First-principles data

## m-HfO2, barium dopant on a hafnium site (Ba_Hf), charge -1, spin 1/2, about C1 symmetry, nucleus: Hf with 7 O at 2.02 to 2.32 Å, 2.12 Å from the atom with the most spin
HSE06 results
remark: this charge is never the stable one; the isotropic part lacks core polarization
¹⁷⁷Hf HFC principal value Aii (lowest in magnitude): -2.37 MHz
¹⁷⁷Hf A-tensor eigenvalue of intermediate magnitude: -6.93 MHz
largest-magnitude principal value of the ¹⁷⁷Hf hyperfine tensor: -7.19 MHz